Calculated properties

1. Hg3Te2Se (Pm, #6): LDA (remark: doubtful: it includes the strain energy of another functional's geometry) energy relative to the composition-weighted average of HgSe and HgTe in their R3m forms 8.495 meV atom⁻¹
2. Hg6Te5Se (Pm): PET-OMat-S+D3(BJ) (machine-learned potential) energy relative to the composition-weighted average of HgSe and HgTe in their R3m forms 3.940 meV atom⁻¹